Task: estimate the r2SCAN+rVV10 result for the tetragonal (P42/nmc) phase of Hf0.25Zr0.75O2 doped with Y on 12.5% of cation sites, with 3.12% of the O sites vacant for charge compensation (σ = 0, single SQS configuration, Zr21Hf7Y4O62) (remark: not checked against measurements; the tetragonal cell is distorted, and is tetragonal only on average).
Answer: mean optical permittivity 4.86

Q: What does r2SCAN meta-GGA give for germanium-doped tetragonal-phase ZrO2 (P42/nmc), doping level 6.25% of cation sites (epitaxial constraint: polar phase (001), biaxial strain -1%, orientation of lowest energy for this phase, 1 SQS, Zr30Ge2O64) (remark: not checked against measurements)?
A: The mean optical permittivity is 4.99.

Task: estimate the r2SCAN meta-GGA result for tetragonal (P42/nmc) Hf0.5Zr0.5O2 with Ce on 9.38% of the cation sites (stress-free, one quasi-random Zr15Hf14Ce3O64 cell) (remark: not checked against measurements).
Answer: mean optical permittivity 5.13

Q: What does DFT-LDA give for the tetragonal (P42/nmc) phase of ZrO2 doped with Sc on 6.25% of cation sites, with 1.56% of the O sites vacant for charge compensation (epitaxial constraint: polar phase (001), biaxial strain -3%, orientation of lowest energy for this phase, 1 SQS, Zr30Sc2O63) (remark: not checked against measurements)?
A: The mean optical permittivity is 5.55.

Q: What does HSE06 hybrid DFT give for Ca:ZrO2, tetragonal P42/nmc, 3.12% cation-site substitution with 1.56% compensating and 1.56% additional uncompensated O-site vacancies (σ = 0, single SQS configuration, Zr31CaO62) (remark: not checked against measurements)?
A: The mean optical permittivity is 4.85.

Task: estimate the DFT (PBEsol) result for tetragonal (P42/nmc) Hf0.5Zr0.5O2 with Al on 12.5% of the cation sites and W on 6.25% of the cation sites (stress-free, one quasi-random Hf13Zr13Al4W2O64 cell) (remark: not checked against measurements; the tetragonal cell is distorted, and is tetragonal only on average).
Answer: mean optical permittivity 5.22

Q: What does DFT (PBEsol) give for the P21/c monoclinic phase of HfO2 with In dopants on 12.5% of cation sites and Ta co-dopants on 12.5% (σ = 0, single SQS configuration, Hf24In4Ta4O64) (remark: not checked against measurements)?
A: The mean optical permittivity is 5.08.

Task: estimate the r2SCAN+rVV10 result for Sc-doped monoclinic Hf0.75Zr0.25O2 (P21/c) with Sc on 6.25% of cation sites and charge-compensating vacancies on 1.56% of O sites (σ = 0, single SQS configuration, Hf23Zr7Sc2O63) (remark: not checked against measurements).
Answer: mean optical permittivity 4.61